DFT results

formula & space group & system & method & remark & result \\
\hline
Sr3W2N6 & I4/mmm & (101) slab, terminated by WN over N & r2SCAN & - & perpendicular relaxation of the outermost tungsten atoms away from the slab's central plane -0.07 Å; perpendicular relaxation of the outermost nitrogen atoms away from the slab's central plane 0.32 Å \\
Hf5TiN6 & C2/m & (10-1) surface, ending in Hf5TiN6 over Hf5TiN6 & r2SCAN & - & perpendicular relaxation of the outermost nitrogen atoms away from the slab's central plane 0.07 Å; perpendicular relaxation of the outermost hafnium atoms away from the slab's central plane -0.10 Å; perpendicular relaxation of the outermost titanium atoms away from the slab's central plane -0.20 Å \\
Sb4As2Se3 & C2/m & (101) slab, terminated by SbAs (out of Sb4As2Se3) over Sb3AsSe3 (out of Sb4As2Se3) and Sb4As2Se3 & r2SCAN+rVV10 & - & perpendicular relaxation of the outermost arsenic atoms away from the slab's central plane -0.10 Å; perpendicular relaxation of the outermost antimony atoms away from the slab's central plane -0.32 Å \\
ZrSi2-type hafnium digermanide & - & (001) slab, terminated by HfGe2 over HfGe2 & r2SCAN & - & perpendicular relaxation of the outermost hafnium atoms away from the slab's central plane -0.17 Å; perpendicular relaxation of the outermost germanium atoms away from the slab's central plane 0.08 Å \\
CdZn4Se4S & Imm2 & (010) slab, terminated by Zn over Se, Se, Zn and CdS & r2SCAN & - & perpendicular relaxation of the outermost zinc atoms away from the slab's central plane -0.52 Å \\
NiPtSb4 & P2/m & (100) slab, terminated by half a layer of Ni over Sb & r2SCAN & - & perpendicular relaxation of the outermost nickel atoms away from the slab's central plane -0.66 Å \\
Cd4Te3S & Pmn21 & (110) surface, ending in CdS over CdTe & r2SCAN+rVV10 & - & perpendicular relaxation of the outermost sulfur atoms away from the slab's central plane -0.03 Å; perpendicular relaxation of the outermost cadmium atoms away from the slab's central plane -0.64 Å \\
BiMoO4F & C2/m & (11-1) slab, terminated by O over Mo, O and 2 O & r2SCAN & - & perpendicular relaxation of the outermost oxygen atoms away from the slab's central plane -0.17 Å \\
nisbite (nickel diantimonide) & - & (010) slab, terminated by Sb over Ni & r2SCAN & - & perpendicular relaxation of the outermost antimony atoms away from the slab's central plane -0.01 Å \\
Ca9Bi3N2 & P-3m1 & (0001) slab, terminated by Bi over 3 Ca & r2SCAN+rVV10 & - & perpendicular relaxation of the outermost bismuth atoms away from the slab's central plane -0.11 Å \\
BaMg2Bi2 & P-3m1 & (0001) slab, terminated by half a layer of Ba over Bi & r2SCAN+rVV10 & The ionisation energy lies outside the usual range, so it may be wrong & perpendicular relaxation of the outermost barium atoms away from the slab's central plane -0.49 Å \\
ScCrN2 & R-3m & (10-11) slab, terminated by half a layer of N over half a layer of Cr, half a layer of N and Sc & r2SCAN & - & perpendicular relaxation of the outermost nitrogen atoms away from the slab's central plane -0.24 Å \\
Sr3MnN3 & P6_3/m & (10-11) slab, terminated by Sr over SrN & r2SCAN & - & perpendicular relaxation of the outermost strontium atoms away from the slab's central plane -0.11 Å \\
Zr3Si & P42/n & (001) surface, ending in Zr (out of ZrSi) over Si (out of ZrSi), Zr, Zr, Zr, Zr, ZrSi, ZrSi and Zr & r2SCAN & - & perpendicular relaxation of the outermost zirconium atoms away from the slab's central plane -0.26 Å \\
VAu2 & Immm & (001) slab, terminated by Au over V & r2SCAN & - & perpendicular relaxation of the outermost gold atoms away from the slab's central plane 0.05 Å \\
SrTeO3·H2O & P2_1/c & (010) slab, terminated by O over Te & r2SCAN+rVV10 & - & perpendicular relaxation of the outermost oxygen atoms away from the slab's central plane 0.05 Å \\
MnSb2F12 & P-1 & (011) slab, terminated by F over F and F & r2SCAN+U+rVV10 & - & perpendicular relaxation of the outermost fluorine atoms away from the slab's central plane 0.59 Å \\
CdIn2SiAs4 & I-42m & (001) slab, terminated by half a layer of In over 2 As & r2SCAN+rVV10 & - & perpendicular relaxation of the outermost indium atoms away from the slab's central plane -1.23 Å \\
CaSn & Cmcm & (001) slab, terminated by half a layer of CaSn over CaSn & r2SCAN & - & perpendicular relaxation of the outermost calcium atoms away from the slab's central plane -0.07 Å; perpendicular relaxation of the outermost tin atoms away from the slab's central plane 0.10 Å \\
olivine-type Ca2SnS4 & - & (121) slab, terminated by S over 2 S & r2SCAN+rVV10 & - & perpendicular relaxation of the outermost sulfur atoms away from the slab's central plane -0.29 Å \\
C24H28Nd2O26 & P-1 & (001) slab, terminated by O over H and HO & r2SCAN+rVV10 & - & perpendicular relaxation of the outermost oxygen atoms away from the slab's central plane -0.24 Å \\
SrPdAs & P63/mmc & (10-10) surface, ending in half a plane of Sr over PdAs & r2SCAN & - & perpendicular relaxation of the outermost strontium atoms away from the slab's central plane -0.37 Å \\
Y2Cu(SO4)2(TeO3)2 & P-1 & (010) slab, terminated by O over O and Te & r2SCAN & - & perpendicular relaxation of the outermost oxygen atoms away from the slab's central plane -0.17 Å \\
Ta3W & Cmcm & (010) slab, terminated by Ta3W over Ta3W & r2SCAN & - & perpendicular relaxation of the outermost tungsten atoms away from the slab's central plane -0.17 Å; perpendicular relaxation of the outermost tantalum atoms away from the slab's central plane -0.06 Å \\
Ag2SeO4 & Fddd & (010) surface, ending in 2 O over Ag & r2SCAN & - & perpendicular relaxation of the outermost oxygen atoms away from the slab's central plane -0.01 Å \\
hardystonite (Ca2ZnSi2O7) & - & (110) slab, terminated by half a layer of Zn over 2 O & r2SCAN & - & perpendicular relaxation of the outermost zinc atoms away from the slab's central plane -0.56 Å \\
CsTbS2 & R-3m & (0001) surface, ending in half a plane of Cs over S & r2SCAN+rVV10 & - & perpendicular relaxation of the outermost cesium atoms away from the slab's central plane -0.33 Å \\
BaCa2Te3 & P-3m1 & (10-10) slab, terminated by half a layer of BaTe over CaTe & r2SCAN+rVV10 & - & perpendicular relaxation of the outermost tellurium atoms away from the slab's central plane -0.09 Å; perpendicular relaxation of the outermost barium atoms away from the slab's central plane 0.00 Å \\
Sr4NiO6 & R-3c & (11-20) slab, terminated by 2 Sr over 2 O & r2SCAN+U & - & perpendicular relaxation of the outermost strontium atoms away from the slab's central plane -0.20 Å \\
B2 PdCu & Pm-3m & (110) slab, terminated by PdCu over PdCu & r2SCAN & - & perpendicular relaxation of the outermost palladium atoms away from the slab's central plane -0.04 Å; perpendicular relaxation of the outermost copper atoms away from the slab's central plane -0.02 Å \\
BaRh2Si2 & P2_1/c & (110) slab, terminated by Ba over BaSi & r2SCAN & - & perpendicular relaxation of the outermost barium atoms away from the slab's central plane 0.05 Å \\
Ca2Pt2Cd & Immm & (101) slab, terminated by half a layer of Cd over Ca & r2SCAN & - & perpendicular relaxation of the outermost cadmium atoms away from the slab's central plane -0.06 Å \\